{"formula": "unsupported (210) nanosheet comprising 12 cationic layers of antipolar Pbca-Hf0.5Zr0.5O2", "case": "indices based on a 10.0 × 5.2 × 5.1 Å unit cell, layered Hf/Zr ordering, bare surfaces", "xc": "r2SCAN+rVV10", "remark": "not checked against measurements", "effective coordination number in cation layer 1 (counted from the face with the higher vacuum level)": 5.3, "effective coordination number in cation layer 2 (counted from the face with the higher vacuum level)": 6.7, "effective coordination number in cation layer 3 (counted from the face with the higher vacuum level)": 6.9, "effective coordination number in cation layer 4 (counted from the face with the higher vacuum level)": 6.8, "effective coordination number in cation layer 5 (counted from the face with the higher vacuum level)": 6.9, "effective coordination number in cation layer 6 (counted from the face with the higher vacuum level)": 6.9}
{"formula": "slab model of the cubic ZrO2 (100) surface (Fm-3m, free-standing, 8 cation layers)", "case": "unpassivated, symmetry enforced", "xc": "r2SCAN+rVV10", "remark": "not checked against measurements; keeps its phase only while its symmetry is held", "effective coordination number in cation layer 1 (counted from the surface, mean of both faces)": 5.3, "effective coordination number in cation layer 2 (counted from the surface, mean of both faces)": 7.8, "effective coordination number in cation layer 3 (counted from the surface, mean of both faces)": 7.9, "effective coordination number in cation layer 4 (counted from the surface, mean of both faces)": 8.0}
{"formula": "unsupported 6-cation-layer (001) slab cleaved from ferroelectric o-HfO2 (Pca21)", "case": "1 by 2 cell, polar axis c, positive face takes up 3 OH⁻ and negative face an equal number of H⁺ per 52 Å² cell", "xc": "r2SCAN+rVV10", "remark": "not checked against measurements", "effective coordination number in cation layer 1 (counted from the polarization's positive face)": 5.8, "effective coordination number in cation layer 2 (counted from the polarization's positive face)": 6.7, "effective coordination number in cation layer 3 (counted from the polarization's positive face)": 6.7, "effective coordination number in cation layer 4 (counted from the polarization's positive face)": 6.7, "effective coordination number in cation layer 5 (counted from the polarization's positive face)": 6.6, "effective coordination number in cation layer 6 (counted from the polarization's positive face)": 5.8}